Computed values

Crystal, Symmetry, Functional, Theoretical electronic band gap [eV]
ScZr2NbC4, "Cmmm, #65", HSE06, 0.00